{"formula": "AlCuS2", "sg": "P-4m2", "case": "under an applied pressure of 3 GPa", "expt.": "AlCuS2 (chalcopyrite, I-42d) at ambient pressure: band gap = 3.49 eV", "xc": "HSE06", "calculated band gap [eV]": 3.0}
{"formula": "CsNaSe", "sg": "P-6m2", "xc": "DD-PBE0", "calculated band gap [eV]": 3.2}
{"formula": "In3Ga5P2As6", "sg": "R3m", "case": "+1.6% biaxial strain in the (0001) plane, other dimensions held", "xc": "GW (G0W0 from r2SCAN)", "calculated band gap [eV]": 0.7}
{"formula": "Hg3Pb2Te5", "sg": "I-4m2", "case": "in the Cd2Hg3Te5 lattice", "xc": "SCAN", "calculated band gap [eV]": 0.2}
{"formula": "TiAg2BaF8", "sg": "P2/m", "case": "under biaxial strain of +0.75% in the (100) plane", "xc": "LDA", "calculated band gap [eV]": 2.0}
{"formula": "HfMgN2", "sg": "R-3m", "case": "under an applied pressure of 7.5 GPa", "xc": "HSE06", "calculated band gap [eV]": 2.2}
{"formula": "Lu3LaO6", "sg": "R3", "xc": "HSE06", "calculated band gap [eV]": 5.6}
{"formula": "Pb2Sn2Ni", "sg": "Immm", "xc": "r2SCAN", "calculated band gap [eV]": 0.0}
{"formula": "AlAsO4", "sg": "F-43m", "xc": "HISS", "calculated band gap [eV]": 7.3}
{"formula": "Au2InSb", "sg": "R-3m", "xc": "optB86b-vdW", "calculated band gap [eV]": 0.0}
{"formula": "Sn2Mg3Te5", "sg": "C2/m", "xc": "rev-vdW-DF2", "calculated band gap [eV]": 0.2}
{"formula": "HfSe2", "sg": "R-3m", "expt.": "HfSe2 (CdI2 type, P-3m1): band gap = 1.13 eV (indirect, optical absorption)", "xc": "HISS", "calculated band gap [eV]": 1.4}
{"formula": "Heusler Co2MnSi", "expt.": "band gap = 0 eV (full-Heusler, metallic, no gap)", "xc": "HSE06", "calculated band gap [eV]": 0.0}
{"formula": "AlCu3", "sg": "I4/mmm", "xc": "LDA", "calculated band gap [eV]": 0.0}
{"formula": "Pt4RuTa", "sg": "F-43m", "xc": "HISS", "calculated band gap [eV]": 0.0}
{"formula": "BeLi2Si", "sg": "F-43m", "xc": "HSE06", "calculated band gap [eV]": 0.8}
{"formula": "rutile-type ZrO2", "sg": "P4_2/mnm", "case": "ε_biax = +3% in the (001) plane, all other strains zero", "expt.": "unstrained ZrO2 (phase not stated): band gap = 5.6 eV (nominal reported gap)", "xc": "HSE06", "calculated band gap [eV]": 5.0}
{"formula": "BiCu4In4Sb3", "sg": "P-43m", "xc": "PBEsol", "calculated band gap [eV]": 0.0}
{"formula": "ordered Ga0.5Al0.5N", "sg": "Pmmn", "case": "under +1.5% shear between [010] and [001]", "xc": "HSE06", "calculated band gap [eV]": 3.5}
{"formula": "Al4N3P", "sg": "P-43m", "xc": "vdW-DF-cx", "calculated band gap [eV]": 0.0}
{"formula": "Sc6Bi2SbS3", "sg": "C2/m", "case": "+1.6% uniaxial strain along [010]", "xc": "HSE06", "calculated band gap [eV]": 0.0}
{"formula": "RhTiP", "sg": "P-62m", "xc": "HSE06", "calculated band gap [eV]": 0.0}
{"formula": "MnTi3Nb2", "sg": "R-3m", "xc": "HSEsol", "calculated band gap [eV]": 0.0}
{"formula": "NaLiMg2B2N4", "sg": "C222", "xc": "BLYP", "calculated band gap [eV]": 2.3}